DFT results

InAl2GaBP5 in Cm | DFT-HSE06 (remark: doubtful: it includes the strain energy of another functional's geometry) | E_mix (ref. InGa₃BP₅ and InAl₃BP₅, both R3m): 2.657 meV/atom